DFT results

Formula  Symmetry  System  Theory  Remark  Frequency of the lowest Γ-point optical mode (negative values denote imaginary frequencies) [1/cm]
rhombohedral YZr₂Co₄Zn  R-3m, No. 166  -  MACE-MPA-0 (machine-learned potential)  doubtful: it relaxed to a cell whose proportions differ from the given one's by over 8%  95.02
monoclinic C₁₈H₈N₄O₂  P2₁/c, No. 14  at 1 GPa  MACE-MPA-0+D3(BJ) (machine-learned potential)  doubtful: it relaxed to a cell whose proportions differ from the given one's by over 8%  32.60
rhombohedral Ta₅W₂  R-3m, No. 166  -  PET-MAD-S 1.6 (machine-learned potential)  -  86.40
rhombohedral COTe  R3m, No. 160  at 2 GPa  rVV10  -  107.4
MgCd2ZnSe4  P-42m  -  PET-MAD-S 1.6 (machine-learned potential)  -  46.42
hexagonal In₂TeSe  P6₃mc, No. 186  -  rev-vdW-DF2  -  14.98
Bi6WO12  R-3  -  PET-OMat-S (machine-learned potential)  -  64.96
monoclinic C₂₀H₁₈  C2, No. 5  at 3 GPa  r2SCAN+D3(BJ)  -  69.44
C8H7ClO2Ru  P-1  -  rVV10  -  37.07
rhombohedral WMo₂Co  R-3m, No. 166  -  PET-OMat-S (machine-learned potential)  -  -29.84
BiPOS2  P4/nmm  -  MACE-MPA-0+D3(BJ) (machine-learned potential)  -  -331.4
BNH2  P43212  at 0.5 GPa  PET-MAD-S 1.6+D3(BJ) (machine-learned potential)  -  50.34